Computed values

NaSr3CoO6 in R-3c by r2SCAN+U → effective mass of electrons in the (001) plane 6.1 mₑ, c-axis electron effective mass 6.1 mₑ